Crystal	Theory	Remark	Result
CH2NCH adsorbed on the Al/Ir termination of IrAl(110)	rev-vdW-DF2	-	nearest surface Ir distance from adsorbate C 2.14 Å; nearest surface Al distance from adsorbate C 2.52 Å; nearest surface Al distance from adsorbate N 1.95 Å; d_max(C-H) within the adsorbate 1.10 Å; d_max(C-N) within the adsorbate 1.42 Å
HCHO adsorbed on the Ir(111) surface	rev-vdW-DF2	some starts fell apart, so it may be short-lived	nearest surface Ir distance from adsorbate C 2.10 Å; nearest surface Ir distance from adsorbate O 2.17 Å; C–H bond distance in the adsorbate 1.10 Å; C–O bond distance in the adsorbate 1.42 Å
HCN adsorbed on Si-terminated IrSi(011) (axes b < a < c)	rev-vdW-DF2	-	nearest surface Ir distance from adsorbate C 2.07 Å; nearest surface Si distance from adsorbate C 2.33 Å; nearest surface Si distance from adsorbate N 1.78 Å; C–H bond distance in the adsorbate 1.11 Å; C–N bond distance in the adsorbate 1.27 Å